Crystal	Space group	System	Functional	Result
TiWMn4	F-43m	Zr substituting for Ti, 1 in 4	mBEEF	D(E) averaged from about 0.4 eV below to about 0.4 eV above E_F 1.306 states/eV per atom
Hf2ZrCo4Si4	Immm, no. 71	-	HSEsol	D(E) averaged from about 0.4 eV below to about 0.4 eV above E_F 0.419 states/eV per atom
TaTiFe	Imma, no. 74	-	r2SCAN+rVV10	D(E) averaged from about 0.4 eV below to about 0.4 eV above E_F 0.728 states/eV per atom; spin polarization ratio near the Fermi energy 33.08 %; highest spin moment of any atom 1.866 Bohr magnetons
TaWSSe3	P3m1, no. 156	-	optB88-vdW	D(E) averaged from about 0.4 eV below to about 0.4 eV above E_F 0.363 states/eV per atom
Y3NiCu2Al3	P31m	neutral Cu-on-Y antisite, 27-atom cell	r2SCAN+SOC	D(E) averaged from about 0.4 eV below to about 0.4 eV above E_F 0.649 states/eV per atom
MoPt2	Cmcm, no. 63	neutral missing Pt atom (v_Pt), 36-atom supercell	r2SCAN+rVV10	D(E) averaged from about 0.4 eV below to about 0.4 eV above E_F 0.566 states/eV per atom
ScZnIn	P31m, no. 157	-	HSE06	D(E) averaged from about 0.4 eV below to about 0.4 eV above E_F 0.497 states/eV per atom
HfCu4Al	F-43m	-	PBEsol	D(E) averaged from about 0.4 eV below to about 0.4 eV above E_F 0.440 states/eV per atom
Sc4BiAs2	P2_1/m, no. 11	Bi-site Pb (Pb_Bi), 1/4 substitution	optB88-vdW	D(E) averaged from about 0.4 eV below to about 0.4 eV above E_F 0.668 states/eV per atom
Ti3IrCo2	P4/mmm, no. 123	Co-site Mn (Mn_Co), 1/8 substitution	r2SCAN	D(E) averaged from about 0.4 eV below to about 0.4 eV above E_F 0.630 states/eV per atom; spin polarization ratio near the Fermi energy 51.78 %; highest spin moment of any atom 1.532 Bohr magnetons
W3VS4Se4	P3m1	-	r2SCAN+D3(BJ)	D(E) averaged from about 0.4 eV below to about 0.4 eV above E_F 0.107 states/eV per atom; spin polarization ratio near the Fermi energy -41.14 %; highest spin moment of any atom 0.965 Bohr magnetons
Zr6MoAg	C2/m	Re substituting for Mo, 1 in 4	r2SCAN	D(E) averaged from about 0.4 eV below to about 0.4 eV above E_F 0.997 states/eV per atom